Calculated properties

CoEr₆Br₁₀ [P-1], T/K = 600
functional: r2SCAN+rVV10
lattice thermal conductivity κL in the a direction: 0.60 W/m·K
lattice contribution to the b-axis thermal conductivity: 0.48 W/m·K
κph ∥ c: 0.46 W/m·K

CuPt2F12 [P-1], at 300 K
functional: r2SCAN+rVV10
lattice thermal conductivity κL in the a direction: 2.3 W/m·K
lattice contribution to the b-axis thermal conductivity: 2.8 W/m·K
κph ∥ c: 1.4 W/m·K

GeTeSe [P1], at 600 K
functional: r2SCAN+rVV10
lattice thermal conductivity: 1.1 W/m·K
κ_lat without phonon-isotope scattering: 1.1 W/m·K
lattice thermal conductivity of a polycrystal with 100 nm grains: 0.93 W/m·K
phonon thermal diffusivity: 0.80 mm²/s
ρc_v: 1.32 MJ/(m³ K)
heat-capacity-weighted mean anharmonic linewidth relative to frequency (%): 3.8

CrTaO4 [I41md], at 300 K
functional: r2SCAN+U
lattice thermal conductivity κL in the a direction: 15 W/m·K
lattice contribution to the b-axis thermal conductivity: 15 W/m·K
κph ∥ c: 17 W/m·K

MoCrSe₂S₂ [P-6m2], T/K = 600
functional: r2SCAN+rVV10
lattice thermal conductivity: 20 W/m·K
κ_lat without phonon-isotope scattering: 22 W/m·K
lattice thermal conductivity of a polycrystal with 100 nm grains: 12 W/m·K
phonon thermal diffusivity: 9.7 mm²/s
ρc_v: 2.11 MJ/(m³ K)
heat-capacity-weighted mean anharmonic linewidth relative to frequency (%): 0.93

Cr₂AlAg₂S₆ [C2/m], T/K = 300
functional: r2SCAN
lattice thermal conductivity: 6.1 W/m·K
κ_lat without phonon-isotope scattering: 6.1 W/m·K
lattice thermal conductivity of a polycrystal with 100 nm grains: 4.1 W/m·K
phonon thermal diffusivity: 3.3 mm²/s
ρc_v: 1.81 MJ/(m³ K)
heat-capacity-weighted mean anharmonic linewidth relative to frequency (%): 5.3

Fe₄NiZnO₈ [R3m], T/K = 300
functional: r2SCAN+U
lattice thermal conductivity: 21 W/m·K
κ_lat without phonon-isotope scattering: 21 W/m·K
lattice thermal conductivity of a polycrystal with 100 nm grains: 8.5 W/m·K
phonon thermal diffusivity: 6.9 mm²/s
ρc_v: 3.02 MJ/(m³ K)
heat-capacity-weighted mean anharmonic linewidth relative to frequency (%): 1.5

Pb2TeO5 [C2/c], at 300 K
functional: r2SCAN
lattice thermal conductivity κL in the a direction: 1.3 W/m·K
lattice contribution to the b-axis thermal conductivity: 1.2 W/m·K
κph ∥ c: 1.9 W/m·K